At the transition-state theory on rev-vdW-DF2//r2SCAN+rVV10 (no better than guessing on published processes) level, the initial uptake of MoO2Cl2 after the inhibitor butylphosphonic acid (100 Pa; a layer with a one-molecule gap in each cell wherever it stays) on bare Ru(0001) versus amorphous HfO2 with 6.7 OH per nm² (precursor at 10 Pa) (remark: this method missed its lab check on sticking probabilities; first steps on ideal surfaces, not a film's selectivity; one patch of a glass that a learned potential made; the limits are for a further step that takes 1 s or no time; this approach missed its lab check on selectivity; uptake on HfO2 is rough) shows a lower bound on the orders of magnitude by which uptake is faster on Ru(0001) than on HfO2 at 250 °C of 1.1 and an upper bound for the uptake rate on Ru(0001) relative to that on HfO2, as log10, at 250 °C of 5.0.